Simulation summary

According to HSE03, In<sub>2</sub>Al<sub>2</sub>N<sub>3</sub>As in Pmm2 has a calculated bandgap energy of 0.00 eV.
According to GGA-PBEsol, MoB<sub>2</sub> in P6<sub>3</sub>/mmc has an elastic modulus C<sub>33</sub> of 704.2 GPa, an elastic modulus C<sub>44</sub> of 234.5 GPa, a polycrystalline Poisson's ratio ν (Hill average) of 0.204, an aggregate compressional wave velocity V<sub>P</sub> of 9.315 km/s, a polycrystalline shear wave velocity of 5.683 km/s and a θ<sub>D</sub>^el of 897.9 K. As measured, MoB2 (phase not stated) has a Debye temperature of 534 K (calorimetric, low-temperature heat capacity).